DFT results

Calculations on a Ga dangling bond with three N back-bonds where Si replaces the Ga, near the SiO₂/Al₀.₂₅Ga₀.₇₅N interface on the polar faces (0.5 Å from interface 1 on the Al₀.₂₅Ga₀.₇₅N side, metal-face Al₀.₂₅Ga₀.₇₅N(0001) in contact with SiO₂) with HISS (remark: one site in one model; one charge is only metastable; the defect moves or rebonds away from this site; the carrier is trapped on other atoms nearby; the same calculation in HSE06 missed its lab check) yield a -1/-2 CTL relative to the Al₀.₂₅Ga₀.₇₅N VBM of 4.61 eV.